Calculated properties

According to DFT (LDA), anatase TiO₂:Y,H (2 Y replacing Ti, 2 interstitial H, 8-formula-unit cell) (lowest in energy of the arrangements tried, relaxed to σ_ij = 0, P1 space group, ideal anatase frame with a ≤ b, one domain, fixed-strain response at 0 K) (remark: the same calculation in r2SCAN+rVV10 missed its lab check; the anatase cell is partly reconstructed) has a directionally averaged static relative permittivity ε_r of 36.1, a static κ along the a axis of 42.1, a static dielectric constant along b of 32.6 and a static relative permittivity along the c axis of 33.6.
According to r²SCAN+rVV10, one He atom in SiO₂ (amorphous, low density) (saddle-point configuration at one amorphous cell's Si9O9 ring bottleneck, nearest atom 2.69 Å from the center in the gas-free matrix, minimum penetrant–matrix distance He–O 2.71 Å) (remark: the glass is a bond-switching model) has a net Bader charge of the helium atom of -0.01 e, a greatest distance moved by any atom of the glass of 0.03 Å and a strain energy stored in the glass of 0.00 eV.
According to transition-state theory on r²SCAN+rVV10 (no better than guessing on published processes), the initial uptake of tricarbonyl(1,3-cyclohexadiene)ruthenium with no inhibitor on bare Ru(0001) versus amorphous Ta2O5 with 4.7 OH per nm² (precursor at 10 Pa) (remark: this method missed its lab check on sticking probabilities; first steps on ideal surfaces, not a film's selectivity; one patch of a glass that a learned potential made; the slab has a lower form; this approach missed its lab check on selectivity; uptake on Ru(0001) may be too high; uptake on Ta2O5 may be too low) has a lg of the substrate-to-substrate uptake rate ratio, Ru(0001) divided by Ta₂O₅, T = 150 °C of 11.8, a lg of the substrate-to-substrate uptake rate ratio, Ru(0001) divided by Ta₂O₅, T = 250 °C of 11.0 and a lg of the substrate-to-substrate uptake rate ratio, Ru(0001) divided by Ta₂O₅, T = 350 °C of 10.1.
According to r²SCAN with half a core hole, an O atom (neighbours Zn at 1.84 Å (which has 3 O), Zn at 1.92 Å (4 O), Zn at 2.01 Å (4 O), Zn at 2.12 Å (5 O); 2.83 Å from the defect) at an O vacancy (charge +2; the missing O was bonded to 2 In and 1 Zn; nearest metals In at 2.3 Å, Zn at 2.3 Å, In at 2.7 Å, Zn at 2.8 Å and Zn at 2.9 Å) in amorphous In-Zn oxide (In:Zn = 1:3) (1 eV broadening, energy scale calibrated to ZnO's measured peak) (remark: not checked against measurements; a learned potential made the glass) has a maximum cross-section σ_max of the 1st of 2 O K-edge absorption peaks of 0.91 Mb and a σ_abs at O K-edge peak 2 of 2 of 1.05 Mb.
At the rev-vdW-DF2//r²SCAN+rVV10 level, the reaction [C4H10O3P]H* + Hf(NEtMe)4 → [C4H10O3P]Hf(NEtMe)3* + HNEtMe (Hf(NEtMe)4 = tetrakis(ethylmethylamido)hafnium) at a full inhibitor layer of butylphosphonic acid (bound by BuPO3H2 → PC4H10O3* + ½ H2; 5.4 per nm²), less one molecule per cell, on W(110) (clean surface) (slab cell with a surface area of 1.48 nm²) (remark: not checked against measurements; a chelated product may be lower; a product has no bond to the surface, and might desorb; the reference layer relaxed to a lower form; the separated products may be too high) shows a reaction energy from the separated reactants to the separated products of 0.11 eV.
According to HISS + one-dimensional multiphonon theory with HSE06 coupling, the complex formed by the Ni interstitial and a substitutional S atom (Niᵢ–S(Si)) in diamond cubic silicon (Fd3̄m, No. 227) (net magnetization 0 μB (q = +2), 1 μB (q = +1)) (remark: other routes probably dominate; such values missed their lab check badly, and real capture can be far faster) has a direct multiphonon hole capture cross-section at 300 K, charge state +1 of 2.6e-17 cm².
At the optB86b-vdW level, parallel-stacked bilayer WS₂ along the AbA BcB → AbA CaC sliding path (vertical pressure P_z = 8 GPa, site labels in bottom-up order, uppercase anions) (remark: the same calculation in r2SCAN+rVV10 missed its lab check; sensitive to the choice of valence shells) shows a domain wall width w_shear (FK model) of 2.16 nm.
According to DFT-r2SCAN, an O atom (bonded to 2 In and 1 Ga; 3.02 Å from the defect) at an O vacancy holding two H (charge 0; as two H on metals; the missing O was bonded to 3 In and 1 Ga; nearest metals Ga at 1.9 Å, In at 2.3 Å, In at 2.3 Å, In at 2.4 Å and In at 3.5 Å) in amorphous In-Ga-Zn oxide (In:Ga:Zn = 5:1:3) (remark: not checked against measurements; a learned potential made the glass; with the core hole its sign may differ) has a ΔE_B(O 1s, initial state) with respect to the pristine-film O average of -0.12 eV and a change in the atom's initial-state O 1s binding energy on introducing the defect of 0.01 eV.
At the ωB97M-V//ωB97X-D3(BJ) level, gaseous B(NCO)3 (name: tris(isocyanato)borane) shows a N 2p character of the orbital vacated on vertical ionization of 63 %, an O 2p character of the orbital vacated on vertical ionization of 32 % and a hole-orbital RMS radius (vertical ionisation) of 2.3 Å.
According to r²SCAN ΔSCF on r²SCAN+rVV10 geometries, a surface Hf atom (bonded to 6 O, and to Cl of the adsorbate; 1.6 Å below the adsorbate-free surface's top heavy atom; one of 3 alike) beside reacted Si2Cl6 (split into Cl5Si2 (on Hf and O) and Cl (on Hf)) on hydroxylated monoclinic HfO2(-111), with 2.3 terminal OH and 2.3 bridging OH per nm² (coverage 0.76 per nm²) (remark: its lab check passed, but had no case like this; other products may be lower; less sure for a transition metal in a compound) has a ΔE_B(Hf 4f7/2) relative to the substrate line of 0.19 eV, an initial-state Hf 4f7/2 chemical shift referenced to the substrate signal of 0.14 eV and a Hf 4f7/2 XPS shift due to final-state effects, measured from the substrate's own peak of 0.05 eV.
According to harmonic transition-state theory on optB88-vdW//rev-vdW-DF2, ligand loss from Cu(CH₃C(O)CHC(CH₂)O)(P(CH₃)₃)* to give Cu(P(CH₃)₃)* and CH₃C(O)CHC(CH₂)O* on Cu(111) (remark: the same calculation in rev-vdW-DF2 missed its lab check on barriers) has a log₁₀ of the forward rate constant k_f (s⁻¹) at 200 °C of 7.6, a log₁₀ of the forward rate constant k_f (s⁻¹) at 300 °C of 8.6, a log₁₀ of the forward rate constant k_f (s⁻¹) at 400 °C of 9.2 and a log10 k_b (s⁻¹ per site, unit coverages) at 300 °C of 13.1.
According to HSE06 (partly with r²SCAN force constants) + T-matrix and Boltzmann transport, Fe on the In site (FeIn) in zinc blende indium arsenide (neutral defect with 5 unpaired electrons, concentration 1 × 10²⁰ cm⁻³) (remark: the same calculation in r2SCAN missed its lab check; leaves out scattering by the defect's spin or reorientation) has an average phonon-defect relaxation rate 1/τ at 0.5 THz, force-constant change only of 0.041 ns⁻¹, an average phonon-defect relaxation rate 1/τ at 1 THz, force-constant change only of 0.98 ns⁻¹, an average phonon-defect relaxation rate 1/τ at 1.5 THz, force-constant change only of 8.1 ns⁻¹ and an average phonon-defect relaxation rate 1/τ at 2 THz, force-constant change only of 36 ns⁻¹.